First-principles data

| Formula | Symmetry | System | Method | Substitutional energy [eV] |
|---|---|---|---|---|
| hafnium zirconium titanium nitride HfZr2TiN4 | P4mm, No. 99 | Mo substitutional on Zr (site 1 of 2), 1 of 8 replaced | DFT-PBEsol | 3.0 |